{"formula": "SnSc₆MgN₈", "sg": "P4̄2m, #111", "case": "neutral N monovacancy (next to 3 Sc and 1 Sn), 32-atom supercell, elemental reference states", "xc": "DFT-PBEsol", "formation energy [eV]": 2.77}
{"formula": "Al₆P₄AsSb", "sg": "Pm, #6", "case": "neutral As monovacancy, 48-atom supercell, elemental reference states", "xc": "SCAN+rVV10", "remark": "doubtful: it includes the strain energy of another functional's geometry", "formation energy [eV]": 4.30}
{"formula": "BaSnZnSb2", "sg": "Cc", "case": "neutral Ba vacancy, 30-atom cell, from the pure elements", "xc": "AM05", "remark": "doubtful: it includes the strain energy of another functional's geometry", "formation energy [eV]": 3.07}
{"formula": "Rh₆CaAs₄", "sg": "P6̄m2, #187", "case": "neutral As monovacancy (6-fold site), 33-atom supercell, elemental reference states", "xc": "DFT-r2SCAN", "formation energy [eV]": 2.79}
{"formula": "SnLaMg", "sg": "P4/nmm, #129", "case": "neutral interstitial C atom, 24-atom supercell, elemental reference states", "xc": "DFT-r2SCAN", "formation energy [eV]": 1.08}
{"formula": "Hf₃MgN₄", "sg": "Pm3̄m, #221", "case": "neutral N monovacancy (next to 4 Hf and 2 Mg), 32-atom supercell, elemental reference states", "xc": "OFR2", "formation energy [eV]": 4.44}
{"formula": "Al2AsBi", "sg": "I-42d", "case": "neutral As interstitial, 32-atom cell, from the pure elements", "xc": "DFT-r2SCAN", "formation energy [eV]": 2.59}
{"formula": "GaPt₅P", "sg": "P4/mmm, #123", "case": "neutral Ga on the Pt site (11-fold site), 28-atom supercell, elemental reference states", "xc": "r2SCAN+SOC", "remark": "doubtful: it includes the strain energy of another functional's geometry", "formation energy [eV]": 0.62}
{"formula": "ScZnCrO4", "sg": "Imma", "case": "neutral Sc-on-Zn antisite, 28-atom cell, from the pure elements", "xc": "DFT-r2SCAN", "formation energy [eV]": -2.79}
{"formula": "CoIr₂Sc₃", "sg": "P3̄m1, #164", "case": "neutral Ir monovacancy (site 2 of 3), 36-atom supercell, elemental reference states", "xc": "vdW-DF2", "remark": "doubtful: it includes the strain energy of another functional's geometry", "formation energy [eV]": 1.78}
{"formula": "Al₅Ga₂PAs₆", "sg": "Cm, #8", "case": "neutral Ga on the Al site (site 5 of 5), 28-atom supercell, elemental reference states", "xc": "DFT-r2SCAN", "formation energy [eV]": 0.36}
{"formula": "BaPtGa3", "sg": "I4mm", "case": "neutral Ga-on-Pt antisite, 25-atom cell, from the pure elements", "xc": "DFT (LDA)", "remark": "doubtful: it includes the strain energy of another functional's geometry", "formation energy [eV]": 0.74}
{"formula": "Al₂CuAg₂", "sg": "R3m, #160", "case": "neutral Ag on the Cu site, 35-atom supercell, elemental reference states", "xc": "DFT-HSE06", "remark": "doubtful: it includes the strain energy of another functional's geometry", "formation energy [eV]": 0.13}
{"formula": "Al₅PdY₃", "sg": "P31m, #157", "case": "neutral Y on the Al site (9-fold site), 27-atom supercell, elemental reference states", "xc": "DFT-PBEsol", "formation energy [eV]": 2.95}
{"formula": "ScV4Al8", "sg": "I4/mmm", "case": "neutral V vacancy, 26-atom cell, from the pure elements", "xc": "DFT-PBEsol", "formation energy [eV]": 1.91}
{"formula": "VHf₃C₂As₂", "sg": "P3m1, #156", "case": "neutral Hf monovacancy (site 1 of 3), 32-atom supercell, elemental reference states", "xc": "SCAN+rVV10", "remark": "doubtful: it includes the strain energy of another functional's geometry", "formation energy [eV]": 5.29}
{"formula": "AgRbSiF₆", "sg": "P312, #149", "case": "neutral Rb interstitial, 27-atom supercell, elemental reference states", "xc": "vdW-DF3-opt1", "remark": "doubtful: it includes the strain energy of another functional's geometry", "formation energy [eV]": -1.10}
{"formula": "Zn₆S₃Se₂Te", "sg": "Cm, #8", "case": "neutral Te on the S site (site 1 of 3), 36-atom supercell, elemental reference states", "xc": "GAM", "remark": "doubtful: it includes the strain energy of another functional's geometry", "formation energy [eV]": 1.31}
{"formula": "VHf₂N₃", "sg": "P3̄m1, #164", "case": "neutral N monovacancy (next to 6 Hf), 24-atom supercell, elemental reference states", "xc": "MACE-MPA-0 (machine-learned potential)", "formation energy [eV]": 3.33}
{"formula": "PbBPO5", "sg": "P3121", "case": "neutral O interstitial, 24-atom cell, from the pure elements", "xc": "r2SCAN+rVV10", "formation energy [eV]": 1.51}
{"formula": "Cs2RbInI4", "sg": "P2/m", "case": "neutral Rb-on-Cs antisite (site 2 of 2), 32-atom cell, from the pure elements", "xc": "DFT-r2SCAN", "formation energy [eV]": 0.08}
{"formula": "Sn₂Pb₃S₃Se₂", "sg": "Cm, #8", "case": "neutral S on the Se site (next to 3 Pb and 3 Sn), 30-atom supercell, elemental reference states", "xc": "DFT-r2SCAN", "formation energy [eV]": 0.02}
{"formula": "TiSnS3Se", "case": "neutral Sn-on-Ti antisite (next to 4 S and 2 Se) in a sheet, 36-atom cell, from the pure elements", "xc": "PET-OMat-S (machine-learned potential)", "formation energy [eV]": 2.73}
{"formula": "Co₄Ir₂TaTi", "sg": "Pmm2, #25", "case": "neutral Co monovacancy (site 1 of 4), 32-atom supercell, elemental reference states", "xc": "DFT-r2SCAN", "formation energy [eV]": 2.28}